Computed values

We ran DFT (PBE) on Ba<sub>2</sub>TiSnO<sub>6</sub> in Fm-3m, cubic (fixed Ba<sub>2</sub>ZrSnO<sub>6</sub> cell) and found that its calculated min. direct gap is 2.053 eV.
We ran rev-vdW-DF2 on FeNiCl4 in C2/m and found that its formation energy from the elements is -0.79 eV atom⁻¹.